Computed values

Crystal  Symmetry  System  Functional  Remark  Result
C9H8INO2S  P-1  at 1.5 GPa  r2SCAN+D3(BJ)  without LO-TO splitting  highest phonon wavenumber at q = 0 (without LO–TO splitting) 3155 cm^-1
La2C2As4ClF  Pm, monoclinic  -  DFT-r2SCAN  -  average electron effective mass 0.53 m0
Sr3NiBi2O9  P-3m1, trigonal  -  DFT-HSE06  -  V/N 14 A^3/atom
Cs3TaSe3Te  Cmc2_1, orthorhombic  -  DFT-HSE06  -  computed minimum vertical band gap 2.877 eV